Simulation summary

V2Pd3 (Cmcm); DFT (PBEsol); volume: 14 A^3/atom
Zr3In (P63/mmc), (0001) surface, 10.3 Å film; r2SCAN+D3(BJ)-ATM; electron work function: 4.0 eV
Te2As2S (C2/m, #12); DFT (LDA); bulk modulus K: 41 GPa
Ti3VC2N2 (Cm, #8), B_{i}^{0}, 32 atoms per supercell; HISS; electronic density of states near the Fermi level (within about 0.4 eV): 0.253 states/eV per atom
FrBe2BO3F2 (R32), Br substituting for O, 1 in 12; DFT (r2SCAN); a-axis length: 4.588 Å; lattice parameter c: 23.18 Å; average distance from the impurity site to its closest neighbour: 1.938 Å; relative change in mean atomic volume: 10.73 %
(010)-oriented Ba2InPbP surface (P2_1/m, #11), slab thickness = 9.5 Å; HSEsol; theoretical smallest valence-to-conduction band gap at the same k-point: 0.292 eV
CuCoGaO4 (Imma), Ge substituting for Co, 1 in 4; DFT (PBEsol) (remark: not the ground state); electronic density of states near the Fermi level (within about 0.4 eV): 0.487 states/eV per atom; spin polarization ratio near the Fermi energy: -25.94 %; total magnetization of the cell: 10.96 μB; maximum local spin moment: 2.623 μB
(100)-oriented Fr4OCl2 surface (I4/mmm, #139), slab thickness = 8.7 Å; DFT (PBEsol) (remark: doubtful: the gap is so narrow that the bands may be crossed or inverted); theoretical smallest valence-to-conduction band gap at the same k-point: 0.113 eV
Ti2Cr2CN3 (R-3m, #166), C_{N}^{0} (next to 6 Ti), relative to the pure elements, supercell of 32 atoms; DFT (PBEsol); defect formation enthalpy ΔH_f: 1.8 eV
CaYSeS (R3m, #160); MACE-MPA-0 (machine-learned potential); ΔE_f: -2.0 eV/atom
WMoSe2Te2 (P-3m1, #164), Nb_{W}, 1-in-6 replacement; optB88-vdW (remark: doubtful); total magnetization of the cell: 0.166 μB; maximum local spin moment: 0.042 μB
(110)-oriented Sc3Ru2Ni surface (P4/mmm, #123), slab thickness = 9.0 Å; vdW-DF3-opt2; electron work function: 4.2 eV
Ti3Ru (Cmcm, #63); DFT (PBEsol); ΔE_f: -0.4 eV/atom
Cs3As2Cl9 (P-3m1, #164); hybrid DFT (HSE06); theoretical largest E_g near the Fermi energy: 3.423 eV; theoretical gap between the highest occupied and lowest unoccupied levels: 3.423 eV
LaPd2GeSb (Cmme, #67), Si_{Ge}, 1-in-6 replacement; r2SCAN+SOC; electronic density of states near the Fermi level (within about 0.4 eV): 0.409 states/eV per atom
MgLaZn (P31m, #157), Li_{Zn} (next to 6 La and 3 Mg), 1-in-9 replacement; hybrid DFT (HSE06); electronic density of states near the Fermi level (within about 0.4 eV): 0.726 states/eV per atom